nickel tin fluoride (NiSnF6) (space group R-3) by GGA-PBE => max. atomic moment 1.67 μB, saturation magnetic polarisation Js 0.00 T, E(lowest non-FM order) − E(FM) -5 meV per magnetic atom
VFe2Be (space group Fm-3m) by r²SCAN => max. atomic moment 0.87 μB, saturation magnetic polarisation Js 0.28 T, magnitude of the spin polarization at the Fermi level 94 %
lithium iron fluoride (Li9Fe5F20) (space group C2) by r²SCAN+U (remark: the magnetic order is undecided) => max. atomic moment 4.04 μB, saturation magnetic polarisation Js 0.34 T, E(lowest non-FM order) − E(FM) 0.0 meV per magnetic atom
rubidium iron palladium fluoride (RbFePdF6) (space group Pmmm) by r²SCAN+U => max. atomic moment 4.01 μB, saturation magnetic polarisation Js 0.00 T, E(lowest non-FM order) − E(FM) -89 meV per magnetic atom
sodium manganese bismuth phosphide (Na5Mn2BiP2) (space group Cmcm) by r²SCAN+rVV10 => max. atomic moment 3.69 μB, saturation magnetic polarisation Js 0.00 T, E(lowest non-FM order) − E(FM) -541 meV per magnetic atom
LiVAlH6 (space group P-31c) by r²SCAN => max. atomic moment 1.92 μB, saturation magnetic polarisation Js 0.00 T, E(lowest non-FM order) − E(FM) -43 meV per magnetic atom
Eu3BeON2 (space group P4/mmm) by r²SCAN => max. atomic moment 6.67 μB, saturation magnetic polarisation Js 2.20 T, magnitude of the spin polarization at the Fermi level 83 %, E(lowest non-FM order) − E(FM) 9 meV per magnetic atom
C2CsFeO6 (space group I-42d) by r²SCAN => max. atomic moment 3.84 μB, saturation magnetic polarisation Js 0.00 T, E(lowest non-FM order) − E(FM) -65 meV per magnetic atom
cadmium manganese iodide (Cd2MnI6) (space group Pm) by r²SCAN+U => max. atomic moment 4.65 μB, saturation magnetic polarisation Js 0.00 T, E(lowest non-FM order) − E(FM) -1 meV per magnetic atom
strontium cobalt beryllium silicide (SrCo2BeSi) (space group P4/nmm) by r²SCAN => max. atomic moment 1.31 μB, saturation magnetic polarisation Js 0.00 T, magnitude of the spin polarization at the Fermi level 0.0 %, E(lowest non-FM order) − E(FM) -29.4 meV per magnetic atom
scandium chromium fluoride (ScCrF5) (space group C2/c) by r²SCAN+U (remark: the magnetic order is undecided) => max. atomic moment 3.05 μB, saturation magnetic polarisation Js 0.45 T, E(lowest non-FM order) − E(FM) 0.0 meV per magnetic atom
potassium nickel bromide (K2NiBr6) (space group P21/c) by r²SCAN+rVV10 => max. atomic moment 1.50 μB, saturation magnetic polarisation Js 0.00 T, E(lowest non-FM order) − E(FM) -92 meV per magnetic atom
silver titanium tantalum oxide (Ag4TiTa3O12) (space group R-3) by r²SCAN => max. atomic moment 0.17 μB, saturation magnetic polarisation Js 0.05 T, magnitude of the spin polarization at the Fermi level 100 %, E(lowest non-FM order) − E(FM) 2 meV per magnetic atom
GdYbLuO4 (space group Pmc21) by r²SCAN => max. atomic moment 6.84 μB, saturation magnetic polarisation Js 0.00 T, E(lowest non-FM order) − E(FM) -0.4 meV per magnetic atom
calcium manganese copper germanide (CaMnCuGe2) (space group I-4m2) by GGA-PBE => max. atomic moment 3.12 μB, saturation magnetic polarisation Js 0.00 T, magnitude of the spin polarization at the Fermi level 0.0 %, E(lowest non-FM order) − E(FM) -7 meV per magnetic atom
titanium gold nitride (Ti3AuN) (space group Pm-3m) by r²SCAN => max. atomic moment 0.25 μB, saturation magnetic polarisation Js 0.20 T, magnitude of the spin polarization at the Fermi level 64 %, E(lowest non-FM order) − E(FM) 8 meV per magnetic atom
manganese iridium hydride (Mn3IrH) (space group R-3m) by r²SCAN => max. atomic moment 3.22 μB, saturation magnetic polarisation Js 0.00 T, magnitude of the spin polarization at the Fermi level 0.0 %, E(lowest non-FM order) − E(FM) -320 meV per magnetic atom
strontium zirconium fluoride (SrZrF5) (space group C2/c) by r²SCAN => max. atomic moment 0.31 μB, saturation magnetic polarisation Js 0.00 T, E(lowest non-FM order) − E(FM) -58 meV per magnetic atom
Cr3V5O16 (space group P1) by r²SCAN+U => max. atomic moment 2.37 μB, saturation magnetic polarisation Js 0.53 T, E(lowest non-FM order) − E(FM) 4 meV per magnetic atom
ScZrIn2 intermetallic (space group P4/mmm) by r²SCAN (remark: the magnetic order is undecided) => max. atomic moment 0.43 μB, saturation magnetic polarisation Js 0.07 T, magnitude of the spin polarization at the Fermi level 21 %, E(lowest non-FM order) − E(FM) 0.0 meV per magnetic atom
sodium lithium iron fluoride (NaLi2FeF6) (space group Fm-3m) by r²SCAN+U => max. atomic moment 4.07 μB, saturation magnetic polarisation Js 0.00 T, E(lowest non-FM order) − E(FM) -1 meV per magnetic atom
Mn3IrPd2 intermetallic (space group P4/mmm) by GGA-PBE => max. atomic moment 3.74 μB, saturation magnetic polarisation Js 0.00 T, magnitude of the spin polarization at the Fermi level 0.0 %, E(lowest non-FM order) − E(FM) -319 meV per magnetic atom
MnZrO3 (space group R3c) by r²SCAN => max. atomic moment 4.09 μB, saturation magnetic polarisation Js 0.00 T, E(lowest non-FM order) − E(FM) -48 meV per magnetic atom
nickel iron oxide (Ni4FeO5) (space group I4/m) by r²SCAN+U => max. atomic moment 3.41 μB, saturation magnetic polarisation Js 0.00 T
NiPdPt2O6 (space group Immm) by r²SCAN+U (remark: the magnetic order is undecided) => max. atomic moment 1.74 μB, saturation magnetic polarisation Js 0.11 T, E(lowest non-FM order) − E(FM) 0.0 meV per magnetic atom
sodium aluminum titanium oxide (Na2Al2Ti2O7) (space group P1) by r²SCAN+U => max. atomic moment 0.69 μB, saturation magnetic polarisation Js 0.16 T, E(lowest non-FM order) − E(FM) 0.0 meV per magnetic atom
lithium vanadium fluoride (LiV2F6) (space group R3) by r²SCAN+U => max. atomic moment 2.15 μB, saturation magnetic polarisation Js 0.55 T, E(lowest non-FM order) − E(FM) 3 meV per magnetic atom
Hf4CoZn3 intermetallic (space group Im-3m) by r²SCAN => max. atomic moment 1.72 μB, saturation magnetic polarisation Js 0.00 T, magnitude of the spin polarization at the Fermi level 0.0 %, E(lowest non-FM order) − E(FM) -39 meV per magnetic atom
Sr2OsVO6 (space group C2/m) by r²SCAN+U => max. atomic moment 1.24 μB, saturation magnetic polarisation Js 0.10 T
potassium nickel fluoride (K2NiF5) (space group Pbam) by r²SCAN+U => max. atomic moment 0.91 μB, saturation magnetic polarisation Js 0.00 T, E(lowest non-FM order) − E(FM) -81 meV per magnetic atom
cesium iron antimonide (CsFe3Sb5) (space group P6/mmm) by r²SCAN (remark: the magnetic order is undecided) => max. atomic moment 2.74 μB, saturation magnetic polarisation Js 0.38 T, magnitude of the spin polarization at the Fermi level 41 %, E(lowest non-FM order) − E(FM) 2 meV per magnetic atom
Ba2FeO6Si (space group P21) by r²SCAN => max. atomic moment 2.81 μB, saturation magnetic polarisation Js 0.00 T, E(lowest non-FM order) − E(FM) -1 meV per magnetic atom